Calculated properties

According to LDA, Al4PSbAs2 (space group No. 8) (remark: doubtful: it includes the strain energy of another functional's geometry) has an Al4PAs3–Al4PSb3 mixing energy (Cm endmembers as reference) of 18.98 meV atom⁻¹.